DFT results

formula, symmetry, method, formation energy from the elements [eV/atom]
cesium thallium indium chloride (Cs2TlInCl6), Fm-3m, r2SCAN+rVV10, -1.8